Simulation summary

N on O's site in amorphous In-Ga-Zn oxide (In:Ga:Zn = 2:1:1), at an O site originally bonded to Zn at 1.91 Å, Zn at 1.95 Å, In at 2.18 Å, In at 2.28 Å / DFT-r2SCAN (remark: a learned potential made the glass; not checked against measurements, and a related check on crystals missed; one site in one model) / O vacancy filling energy relative to ½N2 (q = 0 empty, q = -1 filled, EF at the CBM, negative if exothermic) 0.23 eV / O vacancy filling energy relative to ½N2 (q = +2 empty, q = -1 filled, EF at the CBM, negative if exothermic) 0.69 eV
one Cl atom replacing one O atom in amorphous In-Ga-Zn oxide (In:Ga:Zn atomic ratio 1:1:2), oxygen position formerly bound to two zinc atoms at 1.94 and 2.00 Å, indium at 2.12 Å and gallium at 2.14 Å / DFT-HSE06 (remark: a learned potential made the glass; not checked against measurements; one site in one model) / O vacancy filling energy relative to ½Cl2 (q = 0 empty, q = +1 filled, EF at the CBM, negative if exothermic) -1.33 eV / O vacancy filling energy relative to ½Cl2 (q = +2 empty, q = +1 filled, EF at the CBM, negative if exothermic) -2.49 eV